monoclinic Cu$_2$ZnSiTe$_3$S (Cm, #8), (1 1 -1) surface plane, top layer a half layer of Zn, then Te, from the bulk band edges by r²SCAN -> ionization potential 4.4 eV
monoclinic YCu$_2$O$_4$ (C2/c, #15), (1 1 1) surface plane, top layer Cu, then O, from the bulk band edges by r²SCAN -> ionization potential 4.8 eV
tetragonal HoBi$_2$O$_4$Br (P4/mmm, #123), (1 0 2) surface plane, top layer O, then O and Bi, from the bulk band edges by HSE (remark: 4f levels left out) -> ionization potential 6.3 eV
orthorhombic ZnP$_2$ (Pna2$_1$, #33), (1 0 0) surface plane, top layer Zn, then P, from the bulk band edges by HSE -> ionization potential 5.4 eV
orthorhombic C$_8$H$_{12}$CoN$_2$O$_4$S (Pmc2$_1$, #26), (1 0 0) surface plane, top layer O, then CoSO$_2$, from the bulk band edges by HSE -> ionization potential 8.3 eV
tetragonal AgCuHgSiSe$_4$ (I-4, #82), (0 0 1) surface plane, top layer Ag (out of AgCu), then 2 Se, from the bulk band edges by HSE -> ionization potential 5.3 eV
phase Egg (AlSiO$_3$(OH)), (0 0 1) surface plane, top layer O, then SiH, from the bulk band edges by HSE -> ionization potential 7.9 eV
orthorhombic Ba$_3$TaAs$_3$O (Pnma, #62), (0 0 1) surface plane, top layer Ba$_3$As, then 2 As, from the bulk band edges by r2SCAN+rVV10 -> ionization potential 3.4 eV
cubic Ru$_2$CrGe (Fm-3m, #225), (1 0 0) surface plane, top layer 2 Ru, then CrGe, from the bulk band edges by r²SCAN -> ionization potential 3.6 eV
monoclinic BaWS$_4$ (P2$_1$/c, #14), (0 1 1) surface plane, top layer S, then S, Ba, W and S, from the bulk band edges by r2SCAN+rVV10 -> ionization potential 6.3 eV
Ga4AsP3 (P-43m), (100) surface, ending in half a plane of AsP over 2 Ga, from the bulk band edges by r²SCAN -> ionization potential 5.5 eV
cubic ErPtSb (F-43m, #216), (3 1 1) surface plane, top layer a half layer of Er, then Pt, from the bulk band edges by r²SCAN (remark: 4f levels left out) -> ionization potential 3.6 eV
B-type Gd$_2$Si$_2$O$_7$, (0 0 1) surface plane, top layer O, then O and O, from the bulk band edges by r²SCAN -> ionization potential 7.1 eV
tetragonal Zr$_3$GeO$_8$ (I-42m, #121), (1 1 2) surface plane, top layer O, then O and 2 O, from the bulk band edges by HSE -> ionization potential 8.2 eV
tetragonal Ca$_4$BiSbO (I4mm, #107), (1 1 0) surface plane, top layer a half layer of Ca, then Ca$_2$BiSbO, from the bulk band edges by HSE -> ionization potential 2.7 eV
Sr2Ti6O13 (C2/m), (100) surface, ending in Sr over O, from the bulk band edges by r2SCAN+U -> ionization potential 3.3 eV
trigonal BiCoSeO$_6$ (P-31c, #163), (0001) surface plane, top layer a half layer of Bi, then 3 O, from the bulk band edges by HSE -> ionization potential 5.6 eV
tetragonal Ti$_3$Pt$_4$Bi$_2$Sb$_2$ (I-42m, #121), (1 0 1) surface plane, top layer Pt, then Sb, from the bulk band edges by HSE -> ionization potential 4.8 eV
trigonal BiGeTe$_3$ (P-31m, #162), (11-26) surface plane, top layer Te (out of BiGeTe$_3$), then Ge$_{0.5}$Te$_{1.5}$ (out of BiGeTe$_3$), BiGe$_{0.5}$Te$_{1.5}$ (out of BiGeTe$_3$), BiGeTe$_2$ (out of BiGeTe$_3$) and BiGeTe$_3$, from the bulk band edges by r2SCAN+rVV10 -> ionization potential 5.0 eV
orthorhombic CoC$_4$N$_6$ (Pnnm, #58), (1 0 0) surface plane, top layer N (out of 3 N), then a half layer of C, 2 N (out of 3 N) and Co, from the bulk band edges by r²SCAN -> ionization potential 6.5 eV
rhombohedral PdZrF$_6$ (R-3, #148), (0001) surface plane, top layer a half layer of Pd, then 3 F, from the bulk band edges by r²SCAN -> ionization potential 8.2 eV
BeGeSb2 (I-42d), (110) surface, ending in Sb over BeGe, from the bulk band edges by HSE -> ionization potential 4.8 eV
orthorhombic Ag$_2$GeSeS$_2$ (Cmc2$_1$, #36), (0 1 0) surface plane, top layer Ag$_2$Se, then Ge, from the bulk band edges by HSE -> ionization potential 6.2 eV
stoiberite (Cu$_5$V$_2$O$_{10}$), (1 0 -2) surface plane, top layer Cu, then O, from the bulk band edges by r²SCAN -> ionization potential 6.1 eV